First-principles data

| formula | symmetry | case | functional | remark | result |
|---|---|---|---|---|---|
| CaLa₂Ni₂ | Cmmm | (100) surface, 6.2 Å film | DFT (LDA) | - | E_vac − EF 3.0 eV |
| L12 zirconium trialuminide | - | - | rVV10 | - | DOS near EF (about ±0.4 eV) 0.455 states/eV per atom |
| Rb₂TiCl₄Br₂ | I4/mmm | (101) surface, 11.7 Å film | DFT (LDA) | - | computed bandgap energy 1.8 eV |
| TaW₅Mo₂ | I4/mmm | Mo(Ta)⁰ center, 32-atom cell, from the pure elements | MS-PBEl | doubtful: it includes the strain energy of another functional's geometry | E_f 0.3 eV |
| Sr₂SiF₈ | C2/m | (001) surface, 8.7 Å film | DFT-HSE06 | - | E_surf 0.5 J m⁻² |
| Zr₂Ge | - | thin film exposing the (100) face, about 10 Å thick, with Hf for the outermost Zr | DFT-r2SCAN | - | E_vac − EF 3.8 eV |
| ZrSn₂S₂Se₄ | - | 2D sheet | SCAN+rVV10 | doubtful | ionisation energy 6.4 eV |
| Sc₃Pt₂Ga₃ | - | thin film exposing the (10-10) face, about 12 Å thick (on the ordered crystal's own axes) | HISS | - | E_vac − EF 3.6 eV |
| Mg₃Au₂In | Pmc2₁ | (110) surface, 4.0 Å film | TM | - | computed bandgap energy 0.0 eV |
| Pd₃AgZn | C2/m | - | DFT (LDA) | - | DOS near EF (about ±0.4 eV) 0.496 states/eV per atom |
| Y₄CTe₂ | C2/m | (001) surface, 14.6 Å film | DFT-HSE06 | - | computed bandgap energy 0.0 eV |
| LuAu₃ | - | thin film exposing the (100) face, about 7 Å thick, with Ag for the outermost Au | r2SCAN-L | - | E_vac − EF 4.0 eV |
| Rb₂CuTaSe₄ | Fddd | (010) surface, 13.8 Å film | DFT-PBEsol | - | computed bandgap energy 1.5 eV |
| Sr₄O₃F₂ | C2/m | - | DFT-PBEsol | doubtful | hole effective mass (harmonic mean over directions) 2.054 m_0 |
| SiGe3C4 | Amm2 | - | DFT-HSE06 | doubtful | CBM effective mass 0.35 m_0 |
| NaAuSe2 | P21/c | - | HSE12s+SOC | - | computed direct gap Eg,dir 1.699 eV |